Computed values

formula  space group  case  functional  density of states within about 0.4 eV of the Fermi level [states/eV per atom]
Ba₂Pt₃PdZn₄  #115  neutral missing Zn atom (site 1 of 3), periodic cell with 30 atoms  HSE06 hybrid DFT  0.235
LaY3Pd12  P4/mmm  neutral La-on-Y antisite (site 1 of 2), 32-atom cell  DFT (PBEsol)  0.520